Computed values

Q: What does r²SCAN give for YPt2Ag (space group P4/mmm)?
A: The interband ε2 at 3 eV is 14 and the interband ε2 at 5 eV is 9.0.

Q: What does HSE give for CaCrAmO4 (space group P-1, triclinic)?
A: The largest unsigned sphere-projected magnetic moment among americium sites is 5.34 Bohr magnetons and the largest unsigned sphere-projected magnetic moment among chromium sites is 2.36 Bohr magnetons.

Q: What does HSE give for Dy3Cu3Sb4 (space group I-43d, cubic) (remark: 4f levels left out)?
A: The calculated minimum direct band gap is 0.67 eV, the calculated Eg (with SOC) is 0.50 eV and the calculated SOC-corrected minimum direct gap is 0.59 eV.

Task: estimate the r²SCAN result for Y5CuGa4 (space group P4/mmm).
Answer: bulk modulus B 71 GPa